Q: What does TASK give for an O vacancy near the interface of amorphous HfO2 on amorphous InGaZn4O7 (1.8 Å into the amorphous InGaZn4O7 from interface 1, at a site bonded to 1 Ga + 1 In + 2 Zn) (remark: one site in one model; shallow levels aren't counted; a lower structure may be missing)?
A: The charge state stable throughout the band gap of amorphous InGaZn4O7 is 2 e.

Q: What does r2SCAN meta-GGA give for complex of one oxygen vacancy and 2 fluorine atoms near the a-Al2O3/a-InGaZn4O7 interface (0.2 Å into the a-InGaZn4O7 from interface 2) (remark: one site in one model; shallow levels aren't counted)?
A: The charge state stable throughout the band gap of amorphous InGaZn4O7 is 0.00 e.